Simulation summary

Within PET-OMat-S (machine-learned potential), NiPd₃Au₃Al (C2/c) is found to have an atomic volume of 15.5 Å³ per atom.
RuIr₂NiAl₄ (P4mm) was studied in DFT-HSE06, where its DOS near EF (about ±0.4 eV) equals 0.156 states/eV per atom.